Simulation summary

With r2SCAN on HSE06 geometries, we obtain for Nb on Hf's site next to Sc on Hf's site in monoclinic HfO2 (P21/c) (charge -1, spin 1/2, about C1 symmetry, nucleus: Sc with 7 O at 2.06 to 2.31 Å, part of the defect, 3.85 Å from the atom with the most spin) (remark: transition-metal guests' couplings missed their lab check) a Fermi contact hyperfine coupling of ⁴⁵Sc of 4.06 MHz and a ⁴⁵Sc dipolar hyperfine coupling constant T (A$_{∥}$ = a$_{iso}$ + 2T) of 0.80 MHz.